Calculated properties

| Formula | System | Method | Remark | Mean O 1s binding energy shift in the initial-state approximation, relative to the same atoms without the defect [eV] |
|---|---|---|---|---|
| InGaZnO4 with an amorphous structure | 11 O atoms (those within 4 Å of the defect) at an O vacancy holding one H (charge -1; as H on metal; the missing O was bonded to 1 Ga and 2 Zn; nearest metals Ga at 1.7 Å, Zn at 1.9 Å, Zn at 2.1 Å, Ga at 3.2 Å and Ga at 3.6 Å) | r²SCAN | not checked against measurements; a learned potential made the glass; it may ionize in a larger cell; metals trap two of the electrons, and in HSE06 such forms are almost never as stable as charge +1; without the cell's charged background, about 0.2 eV higher per unit of positive charge | 0.02 |